Computed values

Calculations on Mg7Ga in P-6m2 with HSE yield a calculated electronic band gap of 0.00 eV.

Calculations on orthorhombic Cs2Li4AsSb in Pmm2 with MACE-MPA-0 (machine-learned potential) yield a softest optical mode frequency at q = 0 (negative if unstable) of 30.14 cm^-1.

Calculations on orthorhombic PbGeSnSSe2 in Amm2 with SevenNet-0 (machine-learned potential) yield a volume per atom of 27.0 Å^3/atom.

With HSE06+D3, we obtain for C3BrN in P21/m a D_calc of 2.116 g/cm³, a ⟨dNN⟩ of 1.300 Å, an a-axis lattice constant of 5.298 Å, a b of 6.494 Å, a unit-cell parameter c of 5.954 Å and a conventional-cell β of 95.28 deg.